{"formula": "β-lithium antimonide", "case": "uniaxial [110] strain of -0.8%", "xc": "DFT-PBEsol", "orientationally averaged effective hole mass (harmonic average) [mₑ]": 0.278, "Hill shear modulus [GPa]": 28.18, "Young's modulus (Voigt–Reuss–Hill average) [GPa]": 66.42, "energy relative to the unstrained structure [meV atom⁻¹]": 0.239, "uniaxial stress (tension positive) [GPa]": -0.520}
{"formula": "antifluorite sodium telluride", "case": "under biaxial strain of -1.6% in the (001) plane", "xc": "WC", "orientationally averaged effective hole mass (harmonic average) [mₑ]": 0.636, "energy relative to the unstrained structure [meV atom⁻¹]": 1.976, "mean in-plane stress (negative in compression) [GPa]": -0.624}
{"formula": "hexagonal Li3P", "sg": "P63/mmc", "case": "+0.5% biaxial strain in the (11-20) plane", "xc": "DFT-PBEsol", "orientationally averaged effective hole mass (harmonic average) [mₑ]": 0.644, "Hill shear modulus [GPa]": 34.70, "Young's modulus (Voigt–Reuss–Hill average) [GPa]": 80.57, "energy relative to the unstrained structure [meV atom⁻¹]": 0.235, "mean in-plane stress (negative in compression) [GPa]": 0.516}
{"formula": "zinc-blende SiGe", "sg": "F-43m", "case": "-0.5% biaxial strain in the (001) plane", "xc": "BLYP", "orientationally averaged effective hole mass (harmonic average) [mₑ]": 0.098, "energy relative to the unstrained structure [meV atom⁻¹]": 0.527, "mean in-plane stress (negative in compression) [GPa]": -0.671}
{"formula": "zinc-blende ZnO", "case": "under biaxial strain of +2% in the (001) plane", "xc": "WC", "orientationally averaged effective hole mass (harmonic average) [mₑ]": 0.297, "energy relative to the unstrained structure [meV atom⁻¹]": 2.722, "mean in-plane stress (negative in compression) [GPa]": 1.833, "experimental value": "unstrained ZnO (wurtzite, P63mc): hole mass = 0.6 m_e (298 K)"}
{"formula": "AlB2N2P", "sg": "I-4m2", "case": "under biaxial strain of -2.4% in the (001) plane", "xc": "DFT (r2SCAN)", "orientationally averaged effective hole mass (harmonic average) [mₑ]": 0.349}
{"formula": "rutile SnO2", "sg": "P42/mnm", "xc": "MS2", "orientationally averaged effective hole mass (harmonic average) [mₑ]": 1.434}
{"formula": "antifluorite rubidium sulphide", "sg": "Fm-3m", "xc": "PBE+D3(BJ)", "remark": "doubtful", "orientationally averaged effective hole mass (harmonic average) [mₑ]": 2.727}
{"formula": "HgAl2S4", "sg": "I-4", "xc": "DFT-PBE", "remark": "doubtful", "orientationally averaged effective hole mass (harmonic average) [mₑ]": 2.435}
{"formula": "SrMg2N2", "sg": "P-3m1", "case": "lattice fixed to that of CaMg2N2", "xc": "MS2", "orientationally averaged effective hole mass (harmonic average) [mₑ]": 0.502}
{"formula": "zinc-blende InP", "sg": "F-43m", "case": "-1.2% uniaxial strain along [111]", "xc": "DFT-PBEsol", "orientationally averaged effective hole mass (harmonic average) [mₑ]": 0.116, "Hill shear modulus [GPa]": 31.99, "Young's modulus (Voigt–Reuss–Hill average) [GPa]": 83.04, "energy relative to the unstrained structure [meV atom⁻¹]": 1.213, "uniaxial stress (tension positive) [GPa]": -1.265, "experimental value": "unstrained InP (F-43m): shear modulus = 34 GPa, Young's modulus = 86 GPa; unstrained InP (sphalerite, F-43m): hole mass = 0.4 m_e"}
{"formula": "BN (boron nitride)", "sg": "F-43m", "case": "(111) biaxial strain, ε_∥ = +1%, ε_⊥ = 0", "xc": "DFT-PBE", "orientationally averaged effective hole mass (harmonic average) [mₑ]": 0.522, "energy relative to the unstrained structure [meV atom⁻¹]": 3.749, "mean in-plane stress (negative in compression) [GPa]": 9.840}
{"formula": "3C-gallium(III) phosphide", "case": "lattice fixed to that of AlP", "xc": "DFT (LDA)", "orientationally averaged effective hole mass (harmonic average) [mₑ]": 0.198, "experimental value": "unstrained GaP (F-43m): hole mass = 0.6 m_e (single value)"}
{"formula": "w-boron arsenide", "xc": "DFT (LDA)", "orientationally averaged effective hole mass (harmonic average) [mₑ]": 0.304}
{"formula": "ordered Sc0.5Ga0.5N", "sg": "R3m", "xc": "rSCAN", "orientationally averaged effective hole mass (harmonic average) [mₑ]": 0.828}
{"formula": "InAlPAs", "sg": "Pmm2", "case": "under biaxial strain of -1.5% in the (001) plane", "xc": "RPBE", "orientationally averaged effective hole mass (harmonic average) [mₑ]": 0.172, "energy relative to the unstrained structure [meV atom⁻¹]": 3.469, "mean in-plane stress (negative in compression) [GPa]": -1.472}
{"formula": "MgGeO2", "sg": "R-3m", "xc": "LDA (VWN)", "orientationally averaged effective hole mass (harmonic average) [mₑ]": 0.511}
{"formula": "ScYAlN3", "sg": "P3m1", "xc": "DFT-PBEsol", "remark": "doubtful: the gap is so narrow that the bands may be inverted", "orientationally averaged effective hole mass (harmonic average) [mₑ]": 0.421}
{"formula": "ordered Sc0.5In0.5N", "sg": "P-4m2", "xc": "DFT (LDA)", "orientationally averaged effective hole mass (harmonic average) [mₑ]": 1.064, "Hill shear modulus [GPa]": 45.38, "Young's modulus (Voigt–Reuss–Hill average) [GPa]": 123.7, "C11 [GPa]": 245.2, "C12 [GPa]": 84.25}
{"formula": "Zr2N2S", "sg": "P-3m1", "case": "+2% biaxial strain in the (0001) plane", "xc": "mBJ", "orientationally averaged effective hole mass (harmonic average) [mₑ]": 0.536}
{"formula": "KNaTe", "sg": "P4/nmm", "xc": "DFT-PBEsol", "remark": "doubtful", "orientationally averaged effective hole mass (harmonic average) [mₑ]": 0.669}
{"formula": "LiInO2 (lithium indium oxide)", "sg": "I41/amd", "xc": "DFT-PBE", "orientationally averaged effective hole mass (harmonic average) [mₑ]": 1.055}
{"formula": "K3AgCl4", "sg": "Pm-3m", "xc": "PBE+D4", "remark": "doubtful", "orientationally averaged effective hole mass (harmonic average) [mₑ]": 1.036}
{"formula": "ordered Na0.25Li0.75I", "sg": "Pm-3m", "xc": "DFT-PBE", "orientationally averaged effective hole mass (harmonic average) [mₑ]": 0.729, "Hill shear modulus [GPa]": 10.96, "Young's modulus (Voigt–Reuss–Hill average) [GPa]": 27.40, "highest Γ-point phonon frequency of the simulation cell [cm⁻¹]": 165.7, "enthalpy of mixing ΔH_mix from the Fm-3m end members NaI and LiI [meV atom⁻¹]": 20.48, "ν_VRH": 0.250}
{"formula": "ordered Cd0.5Zn0.5S", "sg": "P-4m2", "xc": "DFT (LDA)", "orientationally averaged effective hole mass (harmonic average) [mₑ]": 0.296}
{"formula": "ordered Hg0.5Mg0.5S", "sg": "R3m", "xc": "DFT-PBEsol", "orientationally averaged effective hole mass (harmonic average) [mₑ]": 0.265, "Hill shear modulus [GPa]": 16.51, "Young's modulus (Voigt–Reuss–Hill average) [GPa]": 45.27, "C11 [GPa]": 88.88, "C12 [GPa]": 49.70}
{"formula": "SrGaGeH", "sg": "P3m1", "xc": "DFT-PBEsol", "orientationally averaged effective hole mass (harmonic average) [mₑ]": 0.198, "Hill shear modulus [GPa]": 42.46, "Young's modulus (Voigt–Reuss–Hill average) [GPa]": 100.2, "C11 [GPa]": 141.6, "C12 [GPa]": 33.00}
{"formula": "Sc2InN3", "sg": "I4/mmm", "case": "under biaxial strain of -0.75% in the (001) plane", "xc": "r²SCAN+rVV10", "remark": "doubtful", "orientationally averaged effective hole mass (harmonic average) [mₑ]": 0.483}
{"formula": "wurtzite beryllia", "sg": "P63mc", "case": "at a pressure of 6 GPa", "xc": "WC", "orientationally averaged effective hole mass (harmonic average) [mₑ]": 0.897}
{"formula": "ordered Mg0.25Zn0.75S", "sg": "I-42m", "xc": "DFT-PBEsol", "orientationally averaged effective hole mass (harmonic average) [mₑ]": 0.423}
{"formula": "Li8PbO6", "sg": "R-3", "xc": "GLLB-SC", "remark": "doubtful", "orientationally averaged effective hole mass (harmonic average) [mₑ]": 2.222}
{"formula": "SrAlGeH", "sg": "P3m1", "case": "(0001) biaxial strain, ε_∥ = +2%, ε_⊥ = 0", "xc": "GLLB-SC", "orientationally averaged effective hole mass (harmonic average) [mₑ]": 0.878}